A Zn atom (bonded to 4 O; 3.62 Å from the defect) at interstitial H (charge -1; as H on metal; nearest metals In at 1.9 Å, In at 2.0 Å, Zn at 2.2 Å, Ga at 3.2 Å and Zn at 3.3 Å) in low-density non-crystalline InGaZnO₄ (mass density 5.53 g/cm³) was studied in LAK on r2SCAN geometries (remark: such values missed their lab check; a learned potential made the glass; usually not the lowest form at this charge), where its ⁶⁷Zn NQCC (C_Q) equals 29.5 MHz.